Simulation summary

* ordered Si0.25Ge0.75O2 (space group No. 71), B-for-Ge substitution (site 1 of 2), doped with 16.7% boron: BLYP net spin moment of the cell 0.915 μB, largest spin moment on one atom 0.176 μB
* rutile germanium dioxide (space group No. 136), (110)-oriented surface, 9.4 Å thick layer: r²SCAN surface energy 1.27 J/m2
* NaZn2Ga2 (space group I4/mmm): DFT-LDA volume 17.6 Å³/atom
* Cu4KS3 (space group No. 123), C-for-S substitution (4-fold site), 1 of 12 replaced: r²SCAN lattice constant a 3.841 Å, lattice constant c 9.290 Å, mean distance from the doped site to its 4 nearest neighbours 1.898 Å, change in volume per atom -0.850 %
* HfSSe (space group P21/m): PBE+D3(BJ) calculated band gap 0.54 eV
* 3C-silicon carbide: r²SCAN lattice constant a 4.355 Å; vs measured: a = 4.36 Å (β, cubic, 300 K)
* Sn2TaS5Se, neutral Sn vacancy defect in a sheet, 36-atom host supercell, chemical potentials taken from the elemental phases: r²SCAN (remark: doubtful: it includes the strain energy of another functional's geometry) formation energy 2.47 eV
* lithium indium diselenide (LiInSe2) (space group No. 33), (010)-oriented surface, 4.2 Å thick layer: r²SCAN electron affinity 3.73 eV
* orthorhombic palladium monosilicide, (001)-oriented surface, 12.2 Å thick layer: GGA-PBE work function 4.57 eV
* ordered Sn0.25Ge0.625Si0.125 (space group No. 156): r²SCAN lattice constant a 4.135 Å, lattice constant c 13.71 Å
* InAg3 (space group No. 12): r²SCAN+D3(BJ) density of states within about 0.4 eV of the Fermi level 0.268 states/eV per atom
* ordered Hf0.5Zr0.5Se2 (space group No. 11), atomically thin sheet, 1L: PET-OMAD-S+D3(BJ) (machine-learned potential) cleavage energy 0.73 J/m2
* MgCdZn2Te4 (space group Cm), (010) surface, 11.2 Å film: GGA-PBE calculated band gap 1.64 eV
* ordered In0.5Al0.5N (space group No. 156), neutral Al vacancy defect, supercell of 36 atoms: GGA-PBEsol (remark: doubtful: the moment doesn't fit the electron count, so bands are partly filled on this k-mesh) net spin moment of the cell 2.823 μB, largest spin moment on one atom 0.411 μB
* Pt2SnSe6 (space group No. 164), S-for-Se substitution (site 2 of 3), 1 of 24 replaced: PBE+D3(BJ) lattice constant a 3.789 Å, lattice constant c 15.60 Å, mean distance from the doped site to its 3 nearest neighbours 2.612 Å, change in volume per atom -0.394 %
* TiCrP (space group P-62m), (10-10) surface, 5.5 Å film: DFT-LDA (remark: doubtful) density of states within about 0.2 eV of the Fermi level 0.902 states/eV per atom